Calculated properties

YPd₂Al₃ (space group No. 191) / v2-sregTM / density of states within about 0.2 eV of the Fermi level 0.426 states/eV per atom
TiNb₃C₂P₂ (space group No. 156) / DFT (r2SCAN) / density of states within about 0.2 eV of the Fermi level 0.262 states/eV per atom
ZrAuCuAl (space group F-43m) / hybrid DFT (HSE06) / density of states within about 0.2 eV of the Fermi level 0.304 states/eV per atom / mean Fermi velocity 7.465 10⁵ m/s / shear modulus (Hill average) 34.05 GPa / Young's modulus (Hill average) 94.52 GPa / elastic constant C11 166.4 GPa / elastic constant C12 128.0 GPa
ZnTi₅ (space group No. 187), same cell size and shape as MgTi₅ / r2SCAN-L / density of states within about 0.2 eV of the Fermi level 0.989 states/eV per atom
Ag4Al3 (space group Immm), -2% biaxial strain in the (001) plane / BEEF-vdW / density of states within about 0.2 eV of the Fermi level 0.272 states/eV per atom / energy relative to the unstrained cell 5.470 meV/atom / mean in-plane stress, positive in tension -2.556 GPa
Sc₃Pd₂Ni (space group No. 123) / hybrid DFT (HSE06) / density of states within about 0.2 eV of the Fermi level 0.506 states/eV per atom
ordered Hf₁.₅Zr₀.₅InC (space group No. 156) / hybrid DFT (HSE06) / density of states within about 0.2 eV of the Fermi level 0.191 states/eV per atom
Zr6GaAl (space group P-6m2) / vdW-DF-cx / density of states within about 0.2 eV of the Fermi level 0.847 states/eV per atom
Ti₃Pt₂Si (space group No. 123), same cell size and shape as Ti₃Pt₂Ga / TM / density of states within about 0.2 eV of the Fermi level 0.898 states/eV per atom
MnAu₂Ga (space group No. 225) / r2SCAN+rVV10 / density of states within about 0.2 eV of the Fermi level 0.361 states/eV per atom / mean Fermi velocity 9.370 10⁵ m/s / spin polarisation near the Fermi level -22.85 % / largest spin moment on one atom 4.205 μB
ordered Ta₀.₅Nb₀.₅C (space group No. 187) / HISS / density of states within about 0.2 eV of the Fermi level 0.352 states/eV per atom / mean Fermi velocity 7.369 10⁵ m/s
La₃FeBi (space group No. 160), (0001)-plane biaxial strain: +2% / DFT (LDA) / density of states within about 0.2 eV of the Fermi level 0.864 states/eV per atom / energy relative to the unstrained cell 7.941 meV/atom / mean in-plane stress, positive in tension 2.306 GPa
B2 MnPd (space group Pm-3m), -2% biaxial strain in the (110) plane / mBEEF (remark: not the ground state) / density of states within about 0.2 eV of the Fermi level 0.478 states/eV per atom / spin polarisation near the Fermi level -37.51 % / largest spin moment on one atom 4.205 μB [experimental value: unstrained MnPd (CuAuI type, P4/mmm): ordered moment 4.4 μB (for Mn, 298 K, neutron diffraction)]
TaZr3C2N2 (space group P-6m2), on the lattice of TaNb3C2N2 / PBEsol+SOC / density of states within about 0.2 eV of the Fermi level 0.348 states/eV per atom
Hf₂Zr₂N₃ (space group No. 139), same cell size and shape as Hf₂Nb₂N₃ / hybrid DFT (HSE06) / density of states within about 0.2 eV of the Fermi level 0.370 states/eV per atom
Cu₃Ir₄Ga₂ (space group No. 164) / hybrid DFT (HSE06) / density of states within about 0.2 eV of the Fermi level 0.458 states/eV per atom
Ag₆In (space group No. 12) / hybrid DFT (HSE06) / density of states within about 0.2 eV of the Fermi level 0.235 states/eV per atom
HfW2C3 (space group P-3m1) / HISS+SOC / density of states within about 0.2 eV of the Fermi level 0.381 states/eV per atom
MnSnTaS₆ (space group No. 156) / optPBE-vdW / density of states within about 0.2 eV of the Fermi level 0.342 states/eV per atom / spin polarisation near the Fermi level -33.51 % / largest spin moment on one atom 3.002 μB
CaCd2Ag2 (space group I4/mmm) / DFT (r2SCAN) / density of states within about 0.2 eV of the Fermi level 0.434 states/eV per atom / Drude plasma energy (mean over directions) 6.400 eV / Drude plasma energy (in the basal plane) 6.178 eV / Drude plasma energy (along c) 6.823 eV / resistivity times mean free path, ρλ (mean over directions) 11.33 10⁻¹⁶ Ω m² / resistivity times mean free path, ρλ (in the basal plane) 11.94 10⁻¹⁶ Ω m²
CsBC (space group No. 194) / TM / density of states within about 0.2 eV of the Fermi level 0.081 states/eV per atom
Ir₂AgZn₃ (space group No. 65) / SOGGA / density of states within about 0.2 eV of the Fermi level 0.200 states/eV per atom
Sc4GeSe2O (space group P2/m) / DFT (PBEsol) / density of states within about 0.2 eV of the Fermi level 0.427 states/eV per atom / shear modulus (Hill average) 61.06 GPa / Young's modulus (Hill average) 151.7 GPa / Poisson's ratio (Hill average) 0.242 / longitudinal speed of sound in a polycrystal 5.973 km/s / transverse speed of sound in a polycrystal 3.485 km/s
ordered TaZrGe₀.₅Si₀.₅ (space group No. 99) / HISS+SOC / density of states within about 0.2 eV of the Fermi level 0.399 states/eV per atom